First-principles data

crystal; symmetry; functional; result
LiNdCd2; Fm-3m; r²SCAN; "ρ 6.52 g/cm^3; DOS(EF) 0.496 per eV per atom"
As2Li3PY2; P-3m1; HSE06; computed min. direct gap 1.27 eV
tantalum platinum silicide Ta4PtSi; P4/mcc; PBE; E_f -0.5 eV atom⁻¹
lithium nickel oxide Li3Ni4O8; C2/m; r2SCAN+U; E_compound − E_competing phases 16 meV per atom